C dangling bond with three Si neighbors and an added O atom near the polar 4H-SiC/SiO₂ interface, interface 2 (SiO₂ on the carbon face, (000-1), of 4H-SiC), 1.0 Å into the 4H-SiC | HSE (remark: one site in one model; the site was built around H, so may be tight; a lower structure may be missing; not checked against measurements) | passivation reaction energy (negative if exothermic) exchanging atoms with O2 molecules (Fermi level at mid-gap of 4H-SiC): -0.94 eV | passivation reaction energy (negative if exothermic) from H2O, releasing H2 (Fermi level at mid-gap of 4H-SiC): 1.68 eV